DFT results

Crystal & Symmetry & System & Method & Result \\
\hline
ZnSnI₄ & - & two-dimensional structure & GGA-PBEsol & calculated smallest direct gap 1.731 eV \\
chromium(III) oxychloride (CrOCl) & - & two-dimensional structure & r²SCAN & hole mass (harmonic mean over directions) 0.893 m_e; largest spin moment on one atom 2.446 μB \\
Zr2GeSiO8 & I-4 & -2% biaxial strain in the (001) plane & CHGNet 0.3.0 (machine-learned potential) & volume 10 Å³/atom \\
Pb₂HgCl₆ & No. 139 & - & r²SCAN & electron effective mass 0.43 m_e \\